First-principles data

formula & system & functional & remark & energy of the initial state relative to the neutral dangling bond alone, H2 in the gas and an electron at the conduction edge of Si0.5Ge0.5 [eV] & energy of the transition state relative to the neutral dangling bond alone, H2 in the gas and an electron at the conduction edge of Si0.5Ge0.5 [eV] \\
\hline
SiO$_2$/Si$_{0.5}$Ge$_{0.5}$(001) strained to Si & Si dangling bond (backed by two Si and one Ge, a model of the Pb1 centre) near the interface, 1.0 Å into the Si0.5Ge0.5 from interface 1, total charge -1, reaction: Si-H + H in a bond of the channel → bare Si + H2 & r²SCAN & one path at one site in one model; the bonds that change differ from those named; the same calculation in HSE06 missed its lab check & -0.11 & 1.03 \\